Computed values

(101) surface of α-cristobalite SiO2 with 4.9 Q³ silanols/nm², band of the rock of CH3 bonded to C (mixed with the rock of CH2 bonded to C and O; the highest in wavenumber of 3 such; one mode per cell) at the reacting site after the step O-H* + SiMe3(OEt) → O-SiMe2(OEt)* + CH4, 1.6 nm² cell; DFT (PBEsol) (remark: such values missed their lab check in r2SCAN+rVV10; the product may have lower forms); harmonic frequency ω: 1124 cm-1